First-principles data

formula	symmetry	method	r2SCAN electron mean free path at 300 K [nm]
MgNi₃Si₂	P6₃/mmc	phonons alone in r²SCAN, at 300 K	11.5
Zr5O2	C2/m	phonons alone in r²SCAN, at 300 K	4.4
Te₄Y₅Zn	I4/m	phonons alone in r²SCAN, at 300 K	8.0
BaZn	Pm-3m	phonons alone in r²SCAN, at 300 K	5.2
BaP₃Pd₅	Cmcm	phonons alone in r²SCAN, at 300 K	3.6
N₅Zr₄	C2/m	phonons alone in r²SCAN, at 300 K	3.8
Ge₄Sc₅	Cmce	phonons alone in r²SCAN, at 300 K	5.9
Ni₃PtSi₄	P2₁/m	phonons alone in r²SCAN, at 300 K	9.5
NOTi₃	R3c	phonons alone in r²SCAN, at 300 K	2.3
As₂LaPt₈	C2/m	phonons alone in r²SCAN, at 300 K	5.2
rock-salt ThN	Fm-3m	phonons alone in r²SCAN, at 300 K	4.6
AgCuZn₂	Fm3̄m	phonons alone in r²SCAN, at 300 K	9.9
CDy₃Sn	Pm3̄m	phonons alone in r²SCAN, at 300 K	6.8
LuPtSn	P6̄2m	phonons alone in r²SCAN, at 300 K	11.2
Zr8C2N3	C2/m	phonons alone in r²SCAN, at 300 K	3.7
AsNTi₃	Cmcm	phonons alone in r²SCAN, at 300 K	5.0
Ag₄Al₂Y	I4/mmm	phonons alone in r²SCAN, at 300 K	8.7
Al₄CaMg	F4̄3m	phonons alone in r²SCAN, at 300 K	9.1
IrMgNi	P4₃22	phonons alone in r²SCAN, at 300 K	6.6
CHfNZr	R3m	phonons alone in r²SCAN, at 300 K	9.2
C₄Nb₄Ta	I4/m	phonons alone in r²SCAN, at 300 K	4.9
AgIn₅La	P4/mmm	phonons alone in r²SCAN, at 300 K	6.7
Al₂Si₂Y	P3̄m1	phonons alone in r²SCAN, at 300 K	12.1
CSnTh₃	Cmcm	phonons alone in r²SCAN, at 300 K	3.3